Calculations on an O atom (bonded to 3 Ga; 3.27 Å from the defect) at an O vacancy holding one H (charge +1; as H on metal; the missing O was bonded to 3 Ga; nearest metals Ga at 1.6 Å, Ga at 1.9 Å, Ga at 3.0 Å, Ga at 3.2 Å and Ga at 3.6 Å) in amorphous Ga-Zn-O with Ga:Zn = 5:1 with r2SCAN (remark: not checked against measurements; a learned potential made the glass; includes a lasting rearrangement of the glass; without the cell's charged background, about 0.2 eV higher per unit of positive charge; with the core hole its sign may differ) yield an initial-state O 1s core-level binding energy shift relative to the O average in the defect-free film of 0.51 eV and an initial-state contribution to the O 1s binding energy shift, referenced to the same atom with no defect present of 0.15 eV.
With r2SCAN, we obtain for the Cu_Al substitutional defect at the Al$_3$Sc(111)/Ru(0001) coincidence-lattice interface (solute at the most open Al position (substitutional), 0.87 nm² per solute, 3:13 matched surface cells, 16.1° in-plane twist, 2.7% and 2.7% strain on Ru) (remark: not checked against measurements; an idealized interface, with no sites tried inside the Ru) a segregation energy from substitutional solution in the Al$_3$Sc bulk (negative when the solute is bound) of 0.19 eV.
With HSE06 on r2SCAN geometries, we obtain for a Ga atom (bonded to 5 O; 3.79 Å from the defect) at an O vacancy (charge +2; the missing O was bonded to 1 In and 2 Ga; nearest metals Ga at 1.9 Å, In at 2.2 Å, Ga at 2.3 Å, Ga at 3.2 Å and Ga at 3.3 Å) in amorphous In-Ga oxide (In:Ga = 1:5) (remark: such values missed their lab check; a learned potential made the glass) a C_Q(⁷¹Ga) of 15.9 MHz.
Calculations on the reaction Ru(CH2CHCHCH2)(PhEt)(g) + 26/3 O3(g) → Ru(s) + 12 CO2(g) + 6 H2(g) + 2 H2O(g) (PhEt: ethylbenzene) with ωB97M-V with measured sublimation enthalpies (remark: this method missed its lab check) yield a ΔH$_r$ at 298 K of -71.47 eV.
With r2SCAN with a full core hole, we obtain for an O atom (of a hydroxyl; neighbours Ga at 1.89 Å (which has 4 O), In at 2.35 Å (6 O), Zn at 2.38 Å (5 O); H at 0.970 Å; 0.97 Å from the defect) at interstitial H (charge +1; as a hydroxyl; nearest metals Ga at 2.4 Å, In at 2.7 Å, Ga at 3.0 Å, Zn at 3.1 Å and Ga at 3.4 Å) in amorphous In-Ga-Zn oxide (In:Ga:Zn = 1:4:1) (1 eV broadening, energy scale calibrated to ZnO's measured peak) (remark: such values missed their lab check; a learned potential made the glass) an onset energy of the oxygen K-edge NEXAFS spectrum at the 0.25 Mb level of 533.78 eV, a centroid energy of the O K-edge absorption spectrum between 528 and 548 eV of 539.46 eV, a location of the 1st of 2 maxima in the O K-edge absorption cross-section of 536.4 eV and an O K-edge photoabsorption peak location (no. 2 of 2) of 539.8 eV.
Calculations on an O atom (bonded to 3 In at 2.06 to 2.24 Å) in In-Ga-Zn oxide (amorphous, 10:1:1 metal atomic ratio) (defect-free, melt-quenched sample 6) with HSE06 on r2SCAN geometries (remark: such values missed their lab check; a learned potential made the glass) yield a nuclear quadrupole coupling constant C_Q of ¹⁷O of -3.93 MHz.
With r2SCAN, we obtain for Hf-for-Cu substitution in amorphous Cu$_{50}$Ta$_{50}$ (arithmetic mean over sites) (remark: not checked against measurements; a learned potential made the glass; only 1 site gave a value; sites were chosen for an easy hop of the host's atom) a binding energy to a neighboring Cu vacancy (positive = attractive) of 0.00 eV and an energy barrier for hopping into an adjacent Cu vacancy of 0.65 eV.
With r2SCAN on HSE06 geometries, we obtain for substitutional scandium on the aluminum site in sapphire (Al$_2$O$_3$) (charge -1, spin 1/2, about C1 symmetry, nucleus: O with 3 Al at 1.81 to 1.95 Å and 1 Sc at 2.19 Å, 2.19 Å from the atom with the most spin, the highest in isotropic coupling's size of 3 such) (remark: in a test radical the isotropic part was over 25% off the all-electron value) an a$_{iso}$(¹⁷O) of -14.8 MHz and an electron–nuclear dipolar coupling constant T for ¹⁷O (A∥ = A$_{iso}$ + 2T) of -1.35 MHz.
Calculations on interstitial Si near the interface of SiO2 on Si(001) (model 3) (2.3 Å into the amorphous SiO2 from interface 1, bonded to 2 O + 2 Si at charge +2, bonded to 3 Si at charge -2, Fermi level at the VBM of Si, against Si) with HSE06 (remark: one site in one model; includes a wider rearrangement of the stack; the defect moves or rebonds away from this site; its depth differs with its charge; not checked against measurements) yield a defect formation energy in charge state +2 of 1.74 eV and a defect formation energy in charge state +1 of 1.87 eV.
Calculations on the gas-phase oxidative addition IrH(PF3)3 + SiH2Cl2 → IrH2(SiHCl2)(PF3)3 with ωB97X-D3(BJ) yield a Δ$_r$S(298 K, 1 bar) of -194.5 J/(mol K) and a zero-point energy correction to the reaction enthalpy of 7.2 kJ mol⁻¹.
With G0W0@ωB97X-D3(BJ)//ωB97X-D3(BJ), we obtain for gaseous HfBr(NMe2)2 (name: bromobis(dimethylamido)hafnium) (remark: not checked against measurements) a binding energy of the occupied level numbered 7 from the HOMO, degenerate sets counted once of 11.7 eV, a binding energy of the occupied level numbered 8 from the HOMO, degenerate sets counted once of 11.9 eV, a binding energy of the occupied level numbered 9 from the HOMO, degenerate sets counted once of 13.2 eV, a binding energy of the occupied level numbered 10 from the HOMO, degenerate sets counted once of 13.5 eV, a binding energy of the occupied level numbered 11 from the HOMO, degenerate sets counted once of 14.1 eV and a binding energy of the occupied level numbered 12 from the HOMO, degenerate sets counted once of 15.3 eV.
Calculations on the reaction BH3(g) + Cl* → BH2* + HCl(g) (exchange with a surface group; the two bonds swap partners) at a surface Si atom on chlorine-terminated Si(111) surface (cell cross-section 1.15 nm² parallel to the surface) with RPBE//r2SCAN+rVV10 (remark: not checked against measurements) yield a net reaction energy including product desorption, from separated reactants to separated products of 0.57 eV.
Calculations on P vacancy near the pseudomorphic In$_{0.5}$Ga$_{0.5}$As/InP(001) interface (2.3 Å into the InP from interface 1, site bonded to 4 In) with HISS (remark: one site in one model; one charge is only metastable; the same calculation in HSE06 missed its lab check) yield a +3/+1 CTL relative to the In$_{0.5}$Ga$_{0.5}$As VBM of -0.05 eV, a +2/+1 CTL relative to the In$_{0.5}$Ga$_{0.5}$As VBM of -0.24 eV and a +1/0 CTL relative to the In$_{0.5}$Ga$_{0.5}$As VBM of 0.89 eV.
Calculations on C on O's site in monoclinic ZrO2 (P21/c) (on the O site with 3 Zr neighbours at a mean 2.09 Å, net spin 1 μB at charge +5 and 0 μB at charge +4, in a metastable form at charge +5) with r2SCAN (remark: it has rearranged away from the named sites; one charge is never the lowest (negative U); the host also self-traps holes; such energies were too low in their lab check) yield an optical ionization energy (vertical) for hole detrapping from charge +5 of 2.29 eV.
Calculations on gaseous BCl2(iPr-amd) (name: dichloro(N,N'-diisopropylacetamidinato)borane) with ωB97M-V without VV10//ωB97X-D3(BJ) yield a molecular dipole moment of 6.07 D.
With rev-vdW-DF2, we obtain for the reaction SiH$_3$Cl* → SiH$_3$* + Cl* on Si-terminated tetragonal WSi$_2$(112) precovered with 9.6 CO per nm² (1.24 nm² of surface per periodic cell) (remark: this method missed its lab check on clean surfaces' barriers; the layer has a lower arrangement that the search missed; the surface itself rearranges; counts from the reactant's rearranged layer; the top may be too high, as its layer is in a higher form than the reactant's; the search may have missed a lower arrangement of the layer; may include a further rebuilding of the surface; the layer is metastable; it binds differently on the clean surface) a change in transition-state energy from the clean surface, with both energies relative to the gas of 1.12 eV.
With rev-vdW-DF2 with HSE06 band edges, we obtain for substitutional lithium on the zinc site in tetragonal ordered Mg$_{0.5}$Zn$_{0.5}$Se (P$\bar{4}$m2) (chemically ordered alloy, elemental reservoirs (Δμ$_i$ = 0 for all species)) (remark: not checked against measurements) a ΔH$_f$ (E$_F$ = E$_{VBM}$ + E$_g$/2) of -0.34 eV and a defect charge state q (E$_F$ at midgap) of -1 e.
With r2SCAN+rVV10, we obtain for Ti(OiPr)4 adsorbed on bare Al(111) (not dissociated, surface concentration 0.69E14 cm-2) (remark: some Bader basins are ill defined) a Bader net charge on the adsorbed molecule or its fragments of -0.80 e.
With LAK with a full core hole on r2SCAN geometries, we obtain for an O atom (neighbours Zn at 1.97 Å (which has 4 O), Zn at 1.99 Å (4 O), Zn at 2.09 Å (4 O), In at 2.16 Å (5 O)) in amorphous In-Zn-O with In:Zn = 1:2 (undefected host, quenched structure no. 4, broadening width 1 eV, energies corrected to reproduce the experimental peak in ZnO) (remark: such values missed their lab check; a learned potential made the glass) an onset energy of the oxygen K-edge NEXAFS spectrum at the 0.25 Mb level of 531.50 eV, a centroid energy of the O K-edge absorption spectrum between 528 and 548 eV of 538.34 eV, a location of the 1st of 2 maxima in the O K-edge absorption cross-section of 535.2 eV and an O K-edge photoabsorption peak location (no. 2 of 2) of 537.8 eV.
With r2SCAN+rVV10, we obtain for the reaction Si3H8(g) → SiH(SiH3)2* + H* (dissociative adsorption; SiH(SiH3)2 goes to the Ge rest atom and H to the Ge adatom) at an adatom and the nearest rest atom (bare Ge and bare Ge) on clean Ge(111)-(2×2) adatom reconstruction (cell cross-section 1.66 nm² parallel to the surface) (remark: not checked against measurements) an E$_{ads}$ before reaction (negative = bound) of -0.46 eV and an energy of the product relative to the separated reactants of -0.40 eV.
With HSE06, we obtain for a scandium–vacancy defect pair ($\mathrm{Sc_{Ga}}$–$\mathrm{Vac_{Ga}}$) in wurtzite GaN (charge -1, spin 1, about Cs symmetry, nucleus: Ga with 4 N at 1.92 to 1.94 Å, 1.93 Å from the atom with the most spin, mean of 2 alike) an e²qQ/h for ⁶⁹Ga of 9.81 MHz, an asymmetry parameter of the electric-field-gradient (EFG) tensor of 0.89, a Voronoi atomic spin population ρ of -0.002 electrons, an atomic s spin population ρ$_s$ (PAW sphere) of -0.005 electrons, an integrated p spin density inside the atomic PAW sphere of -0.010 electrons and an integrated d spin density inside the atomic PAW sphere of 0.010 electrons.
With r2SCAN+rVV10, we obtain for a short-circuited Ru(0001)/wurtzite AlN(0001)/Ru(0001) capacitor (8 cation planes thick, hcp Ru strained to fit the film, abrupt single-domain model, with 1 N added for each outermost cation at its top interface, polarized away from the top interface) (remark: the same calculation in HSE06 missed its lab check) a Schottky barrier for electrons Φ$_{Bn}$ (P away from the contact) of 3.32 eV, an electron barrier height for polarization directed toward the interface of 3.21 eV, a hole injection barrier at the electrode from which the polarization points away of 1.60 eV and a p-type Schottky barrier with polarisation pointing towards the interface of 1.71 eV.
Calculations on the reaction Si-C + HCl → Si-Cl + H-C of one molecule with one Si-C bond in silicon oxycarbide (amorphous, 9 at% C, 0 at% H, model formula Si$_{42}$C$_{10}$O$_{64}$) (at a representative 1.89 Å Si–C bond, with the attacked Si coordinated by 2 O and 2 C, and the leaving C by 4 Si at 84°, 103° and 112° to that bond) with r2SCAN+rVV10 (remark: not checked against measurements; the glass is a bond-switching model) yield an initial-state energy (molecule next to the bond) referenced to the free gas and the bare glass of 1.50 eV.
Calculations on an O atom (bonded to 2 In and 1 Ga; 3.05 Å from the defect) at an O vacancy (charge 0; the missing O was bonded to 3 In; nearest metals In at 1.7 Å, In at 2.1 Å, In at 2.5 Å, In at 3.1 Å and In at 3.1 Å) in In-Ga-Zn oxide (amorphous, 4:1:1 metal atomic ratio) with HSE06 on r2SCAN geometries (remark: such values missed their lab check; a learned potential made the glass; it may ionize in a larger cell) yield a nuclear quadrupole coupling constant C_Q of ¹⁷O of 6.36 MHz.